Relaxed structures from a DFT study of F on O's site next to a vacancy of O in Al2O3 (C2/m); on the O site with 3 Al at a mean 1.83 Å and the O site with 3 Al at a mean 1.79 Å

They can include metastable forms, forms that only their symmetry keeps from distorting, and reference structures, such as a clean host or a free molecule. Many lattices were held, and may come from another functional. Learned potentials proposed many of the starting structures, and made any amorphous part.

A supercell with the defect (76 Al, 1 F and 112 O atoms, net moment 1 μB), relaxed in HSE06:
189
Lattice="1.3533 11.64 -5.4554 -10.4556 5.82 -5.4297 3.1978 7.275 10.8979" pbc="T T T"
Al -8.433 14.553 -9.279
Al -8.436 17.464 -9.274
O -8.046 11.648 -7.566
O -8.049 14.566 -7.567
O -8.059 17.49 -7.563
Al -5.217 13.09 -7.058
Al -5.222 16.005 -7.057
O -4.283 11.634 -6.766
O -4.283 14.55 -6.769
Al -2.445 14.534 -6.469
Al -8.342 10.191 -6.427
Al -8.344 13.107 -6.433
Al -8.354 16.029 -6.432
O -6.512 10.186 -5.8
O -0.602 11.635 -5.824
O -6.513 13.1 -5.814
O -6.518 16.013 -5.813
O -6.52 18.92 -5.805
O -8.506 8.741 -5.057
O -2.591 10.182 -5.081
O -8.498 11.643 -5.068
O -2.596 13.087 -5.104
O -8.503 14.553 -5.068
O -2.576 16.028 -5.065
Al -0.758 10.181 -4.457
Al -0.756 13.061 -4.473
Al -6.664 5.817 -4.44
Al -6.667 8.731 -4.436
Al -6.66 11.643 -4.442
Al -6.664 14.555 -4.448
Al -6.67 17.469 -4.449
Al -6.663 20.371 -4.436
O 1.087 13.096 -4.15
O -4.821 8.73 -4.116
O 1.086 10.187 -4.136
O -4.817 11.643 -4.126
O -4.817 14.549 -4.136
O -4.82 17.462 -4.13
Al -3.885 7.276 -3.83
Al -3.886 10.187 -3.835
Al -3.878 13.096 -3.838
Al -3.895 16.003 -3.829
O -1.076 14.514 -3.405
O -6.975 4.362 -3.307
O -6.977 7.274 -3.304
O -1.066 8.731 -3.327
O -6.966 10.187 -3.305
O -1.068 11.635 -3.323
O -6.962 13.102 -3.314
O -6.968 16.01 -3.312
O -6.966 18.913 -3.301
O -6.961 21.824 -3.296
O -3.491 4.369 -2.121
O -3.485 7.275 -2.119
O -3.49 10.188 -2.127
O -3.485 13.095 -2.129
O -3.5 16.002 -2.126
O -3.462 18.904 -2.132
Al -0.746 14.713 -1.664
Al -0.657 5.832 -1.621
Al -6.585 7.275 -1.595
Al -0.649 8.767 -1.63
Al -6.575 10.188 -1.596
Al -0.667 11.713 -1.612
Al -6.57 13.097 -1.603
Al -6.559 16.009 -1.603
Al -6.559 18.91 -1.596
Al -6.559 21.819 -1.593
O 0.265 4.373 -1.311
O -5.641 5.822 -1.309
O 0.263 7.296 -1.323
O -5.64 8.727 -1.309
O 0.261 10.233 -1.328
O -5.636 11.64 -1.312
O 0.227 13.205 -1.345
O -5.633 14.55 -1.314
Al -0.456 17.138 -1.348
O -5.622 17.461 -1.308
O -5.623 20.364 -1.308
Al -3.804 5.822 -0.988
Al -3.804 8.742 -1.001
Al -3.794 11.646 -0.988
Al 2.071 13.133 -0.999
Al -3.796 14.546 -0.979
Al -3.76 17.455 -0.986
Al -3.778 20.359 -0.986
O -1.955 2.909 -0.414
O -1.948 5.82 -0.351
O -1.952 8.739 -0.389
O -1.963 11.639 -0.363
O -7.856 10.187 -0.338
O -7.845 13.113 -0.344
O -1.997 14.512 -0.324
O -1.944 17.465 -0.299
O -3.928 7.263 0.385
O -3.943 10.172 0.374
O 1.945 11.649 0.361
O -3.962 13.077 0.379
O 1.965 14.543 0.38
O -3.955 16.007 0.381
O -3.944 18.915 0.374
O -3.94 21.819 0.376
Al -2.095 4.284 0.908
Al -2.078 7.346 0.905
Al -2.112 10.199 1.001
Al -7.997 11.651 1.035
Al -2.119 13.099 0.996
Al -2.134 15.999 1.012
Al -2.106 18.897 1.004
O -0.275 7.265 1.319
O -6.169 8.729 1.335
O -0.272 10.177 1.317
O -6.165 11.637 1.345
O -0.277 13.087 1.326
O -6.168 14.556 1.34
O -0.261 16.014 1.278
O -6.177 17.466 1.339
O -0.261 18.91 1.326
O -6.174 20.373 1.335
O -0.297 4.385 1.358
Al 0.652 2.915 1.618
Al 0.685 5.826 1.622
Al -5.241 7.276 1.624
Al 0.665 8.726 1.613
Al -5.232 10.182 1.628
Al 0.657 11.636 1.611
Al -5.24 13.098 1.631
Al 0.655 14.544 1.598
Al -5.24 16.012 1.628
Al 0.686 17.463 1.616
Al -5.235 18.918 1.62
F -2.39 5.863 2.08
O -2.404 8.706 2.116
O -2.423 11.633 2.138
O -2.417 20.365 2.134
O -2.424 14.547 2.154
O -2.433 17.452 2.161
O 1.061 2.937 3.32
O 1.153 5.843 3.308
O 1.06 8.717 3.317
O -4.828 10.178 3.333
O 1.053 11.626 3.318
O -4.836 13.095 3.338
O 1.049 14.545 3.311
O -4.846 16.011 3.338
O 1.065 17.45 3.324
O 1.066 20.361 3.306
Al -2.015 8.631 3.834
Al -2.016 11.598 3.845
Al -2.017 14.532 3.855
Al -2.018 17.45 3.856
O -1.083 7.161 4.104
O -1.098 10.125 4.123
O -1.091 13.068 4.14
O -6.98 14.554 4.149
O -1.084 15.993 4.139
O -6.98 11.636 4.152
Al 0.752 13.086 4.448
Al 0.754 18.908 4.448
Al 0.779 4.397 4.468
Al 0.765 7.265 4.46
Al 0.749 10.17 4.451
Al -5.137 11.635 4.469
Al -5.143 14.551 4.473
Al 0.758 15.995 4.455
O -3.302 8.713 5.09
O 2.594 10.188 5.069
O -3.308 11.632 5.095
O 2.591 13.093 5.072
O -3.315 14.552 5.1
O 2.594 15.998 5.076
O 0.605 8.73 5.81
O 0.601 11.636 5.815
O -5.296 13.093 5.835
O 0.605 14.546 5.818
O 0.661 5.877 5.871
Al 2.45 8.729 6.431
Al -3.46 10.176 6.449
Al 2.439 11.64 6.428
Al 2.44 14.548 6.436
O -1.62 10.187 6.78
O -1.624 13.098 6.784
Al -0.686 8.729 7.055
Al -0.688 11.642 7.065
O 2.157 7.291 7.591
O 2.135 10.188 7.562
O 2.128 13.095 7.575
Al 2.548 7.275 9.293
Al 2.553 10.185 9.257
